DFT results

Crystal  Symmetry  System  Theory  Remark  Result
SiTe2  C2/c, #15  -  rVV10  doubtful: it relaxed to a cell whose proportions differ from the given one's by over 8%  highest Γ-point phonon frequency of the simulation cell 380.0 cm^-1
Ca2IrO3  Immm, #71  -  SevenNet-0 (machine-learned potential)  -  VRH shear modulus G 41.70 GPa; VRH-averaged elastic modulus E 111.5 GPa; ν_VRH 0.337; isotropic aggregate V_P 5.117 km/s; S-wave velocity of the polycrystalline material 2.535 km/s; elastic Debye temperature θ_D 354.3 K
Al4As3Sb  P3m1, #156  -  DFT (r2SCAN)  without LO-TO splitting  ω_max(Γ) 381 cm^-1
PbSe2  I4/mcm, #140  [100] axis strained uniaxially by +0.75%  DFT (PBEsol)  -  lowest zone-center optical phonon frequency (negative if imaginary) -47.92 cm^-1
ScZrZn6  P-6m2  -  HISS+SOC  -  near-Fermi-level density of states (DOS, window half-width ≈ 0.2 eV) 0.295 states/eV per atom
Tl4Cu3AgS4  I-42m, #121  -  rVV10  -  ΔE_f -0.27 eV per atom
SrBeSbH  P3m1, #156  [0001] axis strained uniaxially by -1.5%  PET-MAD-S 1.6 (machine-learned potential)  -  mean atomic volume 19.0 Å3/atom
Cd3SnS4  P4/mmm  -  DFT (r2SCAN)  -  ΔE_f -0.65 eV per atom
PtNi2Al  I-4m2, #119  -  DFT (LDA)  -  ΔE_f -0.57 eV per atom
W2Ru5Ir  Amm2, #38  -  hybrid DFT (HSE06)  -  near-Fermi-level density of states (DOS, window half-width ≈ 0.2 eV) 0.613 states/eV per atom
CuAlSn2O6  R3, #146  -  DFT (LDA)  -  ΔE_f -1.86 eV per atom
GaAl4N2As3  I-4m2, #119  -  hybrid DFT (HSE06)  -  lowest zone-center optical phonon frequency (negative if imaginary) 69.72 cm^-1
BaPtZn2Sn  I4mm, #107  -  PET-OMat-S (machine-learned potential)  without LO-TO splitting  ω_max(Γ) 157 cm^-1
Ag4Br2I3Cl3  Cm, #8  -  HISS  -  calculated energy band gap 0.00 eV
Ga3AlAs2Sb2  R3m, #160  -  DFT (PBEsol)  -  lowest zone-center optical phonon frequency (negative if imaginary) 38.31 cm^-1
Sr2AuO2Br  R-3m, #166  -  r²SCAN50  -  calculated energy band gap 6.77 eV